First-principles data

compound  case  theory  remark  result
reaction Ir(CH2CHCHCH2)(Cp)* + O* → Ir(Cp)* + CH2CHCH(CH2)O* on Ir(111)  -  harmonic transition-state theory on rev-vdW-DF2  this method missed its lab check on barriers; the path may rise further; only an estimate, as no saddle converged  200 °C forward rate constant per site at unit coverages, log10(k/s⁻¹) 4.8; 300 °C forward rate constant per site at unit coverages, log10(k/s⁻¹) 6.3; 400 °C forward rate constant per site at unit coverages, log10(k/s⁻¹) 7.3; log10 of the site-normalized backward rate constant in s⁻¹ at unit coverages, 300 °C -17.3
dissociation of SiH2Cl2* into SiH2Cl* and Cl* on the Si-terminated CoSi2(111) surface precovered with 16.1 Si atoms/nm²  supercell area of 1.12 nm²  harmonic transition-state theory on RPBE//rev-vdW-DF2  the reactant is unbound in this method, so this means little  log₁₀ of the forward rate constant kf (s⁻¹) at 200 °C 1.8; log₁₀ of the forward rate constant kf (s⁻¹) at 300 °C 3.6; log₁₀ of the forward rate constant kf (s⁻¹) at 400 °C 4.9
reaction Al(CH3CH(CH3)O)(N(CH3)2)2* → Al(N(CH3)2)2* + CH3CH(CH3)O* on Al-terminated γ-TiAl(110)  -  harmonic transition-state theory on optB88-vdW//rev-vdW-DF2  the same calculation in rev-vdW-DF2 missed its lab check on barriers  log₁₀ of the forward rate constant kf (s⁻¹) at 200 °C 5.9; log₁₀ of the forward rate constant kf (s⁻¹) at 300 °C 7.3; log₁₀ of the forward rate constant kf (s⁻¹) at 400 °C 8.2; log10 of the site-normalized backward rate constant in s⁻¹ at unit coverages, 300 °C 6.5; log10 of the reactive sticking coefficient at 300 °C 0.0
dissociation of adsorbed Ru(CH2CHCHCH) into Ru* and CH2CHCHCH* on Ru(0001)  -  harmonic transition-state theory on r2SCAN+rVV10//rev-vdW-DF2  the same calculation in rev-vdW-DF2 missed its lab check on barriers  log₁₀ of the forward rate constant kf (s⁻¹) at 200 °C 7.4; log₁₀ of the forward rate constant kf (s⁻¹) at 300 °C 8.4; log₁₀ of the forward rate constant kf (s⁻¹) at 400 °C 9.0; log10 of the site-normalized backward rate constant in s⁻¹ at unit coverages, 300 °C 6.3
the reaction CH3N(CH3)NH* → N(CH3)2* + NH* on N-terminated ε-TaN(10-11)  -  harmonic transition-state theory on r2SCAN+rVV10//rev-vdW-DF2  the same calculation in rev-vdW-DF2 missed its lab check on barriers  log₁₀ of the forward rate constant kf (s⁻¹) at 200 °C 10.2; log₁₀ of the forward rate constant kf (s⁻¹) at 300 °C 10.9; log₁₀ of the forward rate constant kf (s⁻¹) at 400 °C 11.3; log10 of the site-normalized backward rate constant in s⁻¹ at unit coverages, 300 °C -13.3
elementary step SiCl4* → SiCl3* + Cl* on NiSi(111) (Ni/Si termination, Si precoverage 2.6 nm⁻²)  supercell area of 1.16 nm²  harmonic transition-state theory on rev-vdW-DF2  this method missed its lab check on clean surfaces' barriers; may be too fast, as any rise to the separated fragments isn't counted  log₁₀ of the forward rate constant kf (s⁻¹) at 200 °C 5.7; log₁₀ of the forward rate constant kf (s⁻¹) at 300 °C 6.8; log₁₀ of the forward rate constant kf (s⁻¹) at 400 °C 7.6; log10 of the reactive sticking coefficient at 300 °C -5.6
reaction AlH(CH3)2Cl* + Rh(CO)2* → Al(CH3)2Cl* + RhH(CO)2* on the Al/Rh-terminated RhAl(110) surface  -  harmonic transition-state theory on r2SCAN+rVV10//rev-vdW-DF2  the same calculation in rev-vdW-DF2 missed its lab check on barriers; a bond is so stretched that an adsorbate may be little more than its pieces; the saddle has no imaginary mode on a rigid slab; the barrier may be far too high, as the path may not begin at the reactant's lowest pose  200 °C forward rate constant per site at unit coverages, log10(k/s⁻¹) 1.3; 300 °C forward rate constant per site at unit coverages, log10(k/s⁻¹) 3.3; 400 °C forward rate constant per site at unit coverages, log10(k/s⁻¹) 4.7
reaction Ni(dmap)* → Ni(CH3N(CH3)CH2C(CH3)O)* + H* on Al/Ni-terminated NiAl(110)  dmap: 1-dimethylamino-2-propoxide  harmonic transition-state theory on rev-vdW-DF2  this method missed its lab check on barriers; the barrier may be too low, as DFT didn't follow the whole path  log₁₀ of the forward rate constant kf (s⁻¹) at 200 °C 3.5; log₁₀ of the forward rate constant kf (s⁻¹) at 300 °C 5.2; log₁₀ of the forward rate constant kf (s⁻¹) at 400 °C 6.4; log10 of the site-normalized backward rate constant in s⁻¹ at unit coverages, 300 °C 9.6
the reaction AlCpCl2* → AlCl2* + (Cp)* on Al-terminated θ-CuAl2(001)  -  harmonic transition-state theory on rev-vdW-DF2  this method missed its lab check on barriers  log₁₀ of the forward rate constant kf (s⁻¹) at 200 °C 7.6; log₁₀ of the forward rate constant kf (s⁻¹) at 300 °C 8.1; log₁₀ of the forward rate constant kf (s⁻¹) at 400 °C 8.5; log10 of the site-normalized backward rate constant in s⁻¹ at unit coverages, 300 °C 7.6; log10 of the reactive sticking coefficient at 300 °C 0.0
SiCl2N(CH3)2* -> SiClN(CH3)2* + Cl* on IrSi(011) with Si termination, in the b < a < c setting  -  harmonic transition-state theory on optB88-vdW//rev-vdW-DF2  the same calculation in rev-vdW-DF2 missed its lab check on barriers  log₁₀ of the forward rate constant kf (s⁻¹) at 200 °C 9.3; log₁₀ of the forward rate constant kf (s⁻¹) at 300 °C 9.9; log₁₀ of the forward rate constant kf (s⁻¹) at 400 °C 10.3; log10 of the site-normalized backward rate constant in s⁻¹ at unit coverages, 300 °C 5.4
surface reaction CH4(a) → CH3(a) + H(a) on Mo(110) at a pre-existing CH3 coverage of 5.3 nm⁻²  supercell area of 1.12 nm²  harmonic transition-state theory on RPBE//rev-vdW-DF2  the barrier may be too high, as the path starts above the reactants' lowest state  log₁₀ of the forward rate constant kf (s⁻¹) at 200 °C -3.0; log₁₀ of the forward rate constant kf (s⁻¹) at 300 °C -0.7; log₁₀ of the forward rate constant kf (s⁻¹) at 400 °C 1.0; log10 of the site-normalized backward rate constant in s⁻¹ at unit coverages, 300 °C 5.7; log10 of the reactive sticking probability at 300 °C, assuming no blocking by the layer -14.0
C–O bond scission of adsorbed CO to C* and O* on Rh(111)  -  harmonic transition-state theory on r2SCAN+rVV10//rev-vdW-DF2  the same calculation in rev-vdW-DF2 missed its lab check on barriers; the slab's lower magnetic state isn't used  log₁₀ of the forward rate constant kf (s⁻¹) at 200 °C -17.2; log₁₀ of the forward rate constant kf (s⁻¹) at 300 °C -12.1; log₁₀ of the forward rate constant kf (s⁻¹) at 400 °C -8.4; log10 of the site-normalized backward rate constant in s⁻¹ at unit coverages, 300 °C -4.4; log10 of the reactive sticking coefficient at 300 °C -8.4
the reaction AlHCl* → AlH* + Cl* on Al-terminated Al3Ti(110)  -  harmonic transition-state theory on optB88-vdW//rev-vdW-DF2  the same calculation in rev-vdW-DF2 missed its lab check on barriers  log₁₀ of the forward rate constant kf (s⁻¹) at 200 °C 9.7; log₁₀ of the forward rate constant kf (s⁻¹) at 300 °C 10.3; log₁₀ of the forward rate constant kf (s⁻¹) at 400 °C 10.7; log10 of the site-normalized backward rate constant in s⁻¹ at unit coverages, 300 °C 12.3
the reaction SiIOH* → OH* + SiI* on Si-terminated tetragonal MoSi2(112)  -  harmonic transition-state theory on RPBE//rev-vdW-DF2  no saddle, as the path falls straight to the products; further bonds break past the saddle  log₁₀ of the forward rate constant kf (s⁻¹) at 200 °C 11.5; log₁₀ of the forward rate constant kf (s⁻¹) at 300 °C 11.7; log₁₀ of the forward rate constant kf (s⁻¹) at 400 °C 11.9
surface dissociation of adsorbed Si2 to 2 adsorbed Si atoms on the aluminum-terminated (110) facet of Al3Ta  -  harmonic transition-state theory on RPBE//rev-vdW-DF2  -  log₁₀ of the forward rate constant kf (s⁻¹) at 200 °C 5.0; log₁₀ of the forward rate constant kf (s⁻¹) at 300 °C 6.4; log₁₀ of the forward rate constant kf (s⁻¹) at 400 °C 7.4; log10 of the site-normalized backward rate constant in s⁻¹ at unit coverages, 300 °C 11.3
loss of one Cl atom from adsorbed SiCl4 to the surface, forming SiCl3* and Cl*, on Si-terminated NbSi2(10-12)  -  harmonic transition-state theory on r2SCAN+rVV10//rev-vdW-DF2  the same calculation in rev-vdW-DF2 missed its lab check on barriers  log₁₀ of the forward rate constant kf (s⁻¹) at 200 °C 6.7; log₁₀ of the forward rate constant kf (s⁻¹) at 300 °C 7.7; log₁₀ of the forward rate constant kf (s⁻¹) at 400 °C 8.3; log10 of the site-normalized backward rate constant in s⁻¹ at unit coverages, 300 °C -1.8; log10 of the reactive sticking coefficient at 300 °C -4.8
the reaction IrH(CO)3* → Ir(CO)3* + H* on Al/Ir-terminated IrAl(110)  -  harmonic transition-state theory on RPBE//rev-vdW-DF2  -  log₁₀ of the forward rate constant kf (s⁻¹) at 200 °C 12.9; log₁₀ of the forward rate constant kf (s⁻¹) at 300 °C 12.9; log₁₀ of the forward rate constant kf (s⁻¹) at 400 °C 13.0; log10 of the site-normalized backward rate constant in s⁻¹ at unit coverages, 300 °C 8.3
reaction Ru(Me-amd)2* + H* → Ru(Me-amd)* + HMe-amd* on Ru/Si-terminated CsCl-type RuSi(110)  HMe-amd: N,N'-dimethylacetamidine, Me-amd: N,N'-dimethylacetamidinate  harmonic transition-state theory on optB88-vdW//rev-vdW-DF2  the same calculation in rev-vdW-DF2 missed its lab check on barriers; the barrier may be far too high, as the path may not begin at the reactant's lowest pose; DFT didn't follow the whole path  200 °C forward rate constant per site at unit coverages, log10(k/s⁻¹) -10.0; 300 °C forward rate constant per site at unit coverages, log10(k/s⁻¹) -6.1; 400 °C forward rate constant per site at unit coverages, log10(k/s⁻¹) -3.4; log10 of the site-normalized backward rate constant in s⁻¹ at unit coverages, 300 °C 0.8
PH3* → PH2* + H* step on the Si-terminated RhSi(011) slab (MnP prototype, axes b < a < c)  -  harmonic transition-state theory on optB88-vdW//rev-vdW-DF2  the same calculation in rev-vdW-DF2 missed its lab check on barriers; the barrier may be too low, as DFT didn't follow the whole path  log₁₀ of the forward rate constant kf (s⁻¹) at 200 °C 8.4; log₁₀ of the forward rate constant kf (s⁻¹) at 300 °C 9.1; log₁₀ of the forward rate constant kf (s⁻¹) at 400 °C 9.7; log10 of the site-normalized backward rate constant in s⁻¹ at unit coverages, 300 °C 6.6; log10 of the reactive sticking coefficient at 300 °C 0.0
loss of one H atom from adsorbed CH2OH to the surface, forming HCHO* and H*, on Si-terminated Mo5Si3(110)  -  harmonic transition-state theory on optB88-vdW//rev-vdW-DF2  the same calculation in rev-vdW-DF2 missed its lab check on barriers  log₁₀ of the forward rate constant kf (s⁻¹) at 200 °C 5.5; log₁₀ of the forward rate constant kf (s⁻¹) at 300 °C 6.8; log₁₀ of the forward rate constant kf (s⁻¹) at 400 °C 7.7; log10 of the site-normalized backward rate constant in s⁻¹ at unit coverages, 300 °C -2.1
decomposition of surface-bound CH2N to surface-bound HCN and hydrogen adatom on W(110)  -  harmonic transition-state theory on rev-vdW-DF2  this method missed its lab check on barriers  log₁₀ of the forward rate constant kf (s⁻¹) at 200 °C 10.4; log₁₀ of the forward rate constant kf (s⁻¹) at 300 °C 10.9; log₁₀ of the forward rate constant kf (s⁻¹) at 400 °C 11.3; log10 of the site-normalized backward rate constant in s⁻¹ at unit coverages, 300 °C 2.5
reaction cyclo[C(CCH2)CCHCHCH]* → cyclo[CCCHCHCH]* + CH2C* on Si-terminated NiSi2(111)  -  harmonic transition-state theory on r2SCAN+rVV10//rev-vdW-DF2  the same calculation in rev-vdW-DF2 missed its lab check on barriers  log₁₀ of the forward rate constant kf (s⁻¹) at 200 °C -4.1; log₁₀ of the forward rate constant kf (s⁻¹) at 300 °C -1.1; log₁₀ of the forward rate constant kf (s⁻¹) at 400 °C 1.0; log10 of the site-normalized backward rate constant in s⁻¹ at unit coverages, 300 °C 4.1
surface reaction CH3NCHC(CH2)O* → CH3NCC(CH2)O* + H* on the Ni-terminated δ-Ni2Si(100) surface (axes b < a < c)  -  harmonic transition-state theory on optB88-vdW//rev-vdW-DF2  the same calculation in rev-vdW-DF2 missed its lab check on barriers  log₁₀ of the forward rate constant kf (s⁻¹) at 200 °C 4.2; log₁₀ of the forward rate constant kf (s⁻¹) at 300 °C 5.8; log₁₀ of the forward rate constant kf (s⁻¹) at 400 °C 7.0; log10 of the site-normalized backward rate constant in s⁻¹ at unit coverages, 300 °C 11.1
the reaction Si2H6* + Br* → SiH3SiH2* + HBr* on Si-terminated Mo3Si(110)  -  harmonic transition-state theory on rev-vdW-DF2  this method missed its lab check on barriers; an adsorbate has partly split  200 °C forward rate constant per site at unit coverages, log10(k/s⁻¹) 3.7; 300 °C forward rate constant per site at unit coverages, log10(k/s⁻¹) 5.6; 400 °C forward rate constant per site at unit coverages, log10(k/s⁻¹) 6.9; log10 of the site-normalized backward rate constant in s⁻¹ at unit coverages, 300 °C 10.0